r²SCAN gives the Y5Mo2O12 (1 1 -2) surface in C2/m (remark: on (11−2), nearest to O and Y) a dissociative adsorption barrier of gas-phase H2 (r2SCAN) of 0.43 eV, an energy barrier for H2 dissociation from the molecularly adsorbed state (r²SCAN) of 0.57 eV, an energy of the H2 dissociation transition state with the r2SCAN functional of 0.43 eV and a r2SCAN energy of H2 fragments coadsorbed on neighboring sites of 0.31 eV. HSE06+D3 gives W4Sb3As3Se8 in P3 (no spin) an atomic volume of 23 Å³ per atom. r2SCAN+rVV10 predicts that AlGeO2(AsO4) in P1 has a calculated E_g (direct) of 4.23 eV. r²SCAN gives BaGaThTaN3 in Cmcm a total magnetic moment per atom of 0.0 μB/atom. r²SCAN predicts that Mg7Zn8Os(CO3)16 in R-3 has an atomic volume of 9 Å³ per atom. Experiment gives ZrSi (FeB type, Pnma) a density of 5.65 g/cm³ (x-ray). r²SCAN predicts that ZrSi in I4_1/amd has a crystal density of 5.62 g/cm³, a decomposition energy (negative if stable) of 10 meV/atom, an atomization energy per atom of 6.15 eV atom⁻¹ and a N(E_F) of 0.27 per eV per atom. r2SCAN+U predicts that Li2FeCrO4 in Imma has a max. atomic moment of 3.97 μ_B, a magnetization of 0.33 T and an energy of the lowest non-ferromagnetic order relative to the ferromagnetic state of -46 meV per magnetic atom. r²SCAN predicts that Hf3Ti3BTe2 in P-62m has an average surface energy γ_avg of the Wulff particle of 1.15 J m-2, a Wulff area fraction of the main facet family of 60 %, a flatness of the Wulff construction of 1, an elongation of the Wulff shape of 1.51, an equilibrium crystal shape (ECS) sphericity Ψ of 0.92 and an E_f of a 5 nm nanoparticle of -0.353 eV atom⁻¹. r²SCAN predicts that L21 Ni2ZnGe has a modulus of elasticity in shear of 42 GPa and an elastic modulus of 117 GPa. the study of doping limits (r2SCAN, against HSE06's band edges) predicts that KGaO2 in Pbca has a p-type doping limit above the VBM of 0.70 eV and an n-type Fermi-level limit below E_C of -0.22 eV. r2SCAN+rVV10 predicts that YMnZr5Mo11O48 in Cm has a B_0 of 33 GPa. GW (G₀W₀@r2SCAN) predicts that NaLiMgSiTe4 in Pc (start: r²SCAN) has a calculated energy band gap of 3.4 eV. r2SCAN+rVV10 gives Sr2C3 in C2/m a crystal density of 4.11 g/cm³ and an atomization energy per atom of 5.60 eV atom⁻¹. r²SCAN gives the ordered W0.75Mo0.25 (1 1 0) surface in Fm-3m (remark: on (110), next to Mo and W) an energy barrier for H2O dissociation from the molecularly adsorbed state (r²SCAN) of 0.47 eV and an energy of the H2O dissociation transition state with the r2SCAN functional of -0.23 eV. r²SCAN gives Sc6Pd6CuAl16 in Fm-3m a B_0 of 120 GPa. the study of a defect (r2SCAN+rVV10, along one configuration coordinate) gives S substituting for Cl in HfW3Cl10 in C2/m a width of the acceptor-related luminescence band at room temperature of 0.36 eV and a Huang-Rhys factor of the defect of 12.8. r2SCAN+rVV10 predicts that ZnBe3Te4 in P3m1 has a total magnetic moment per atom of 0.0 μB/atom. HSE gives Ba3Al2As4 in C2/c a calculated E_g (direct) of 1.62 eV and a calculated band-gap energy (incl. SOC) of 1.59 eV. RPBE gives the TiTa2WP4 (0 0 1) surface in Pmm2 a RPBE-calculated nitrogen adsorption energy ΔE_N* of -1.34 eV. r2SCAN+rVV10 gives Rb5Ba4Ta4O16 in Cmmm a formation energy per atom of -2.9 eV atom⁻¹. r²SCAN predicts that the Ir2CuB (1 3 0) surface in Cmcm has an electron work function of 5.2 eV. r²SCAN gives the (0001) surface of Fe5NiAl4 in R3m a specific surface energy of 2.1 J m-2. GGA-PBEsol gives the Nd2NiSn (0 1 0) surface in Cmcm (non-spin-polarized) an electron work function of 3.0 eV. r²SCAN gives Hf3Sn7O20 in Cmmm a B_0 of 212 GPa. r2SCAN+U+rVV10 gives LiCrF6 in R-3 (remark: the magnetic order is undecided) a max. atomic moment of 0.87 μ_B, a magnetization of 0.13 T and an energy of the lowest non-ferromagnetic order relative to the ferromagnetic state of 1 meV per magnetic atom. HSE predicts that Ba9(AsO5)(AsO4)5 in P1 has a calculated energy band gap of 5.7 eV. r²SCAN gives the Ti2P3 (0001) surface in P6_3/mmc a specific surface energy of 0.8 J m-2. r2SCAN+rVV10 gives the Ruddlesden-Popper Rb2CdCl4 (1 0 0) surface a specific surface energy of 0.2 J m-2. r²SCAN predicts that MnAg3In2 in Pm has a total magnetic moment per atom of 0.0 μB/atom. r²SCAN predicts that ZnAl2GeN4 in I-4 has an atomic volume of 11 Å³ per atom. a learned potential, on a structure that the potential relaxed and DFT didn't predicts that V2OF8 in P1 has a MLIP-relaxed volume (no DFT relaxation) of 12.45 Å³ per atom, an E_f (MLIP energy and geometry, not DFT-relaxed) of -2.631 eV atom⁻¹ and a MLIP energy above competing phases (MLIP-relaxed structure, no DFT relaxation) of 13 meV/atom. r²SCAN gives In4Sb2S9 in P-3c1 a B_0 of 76 GPa.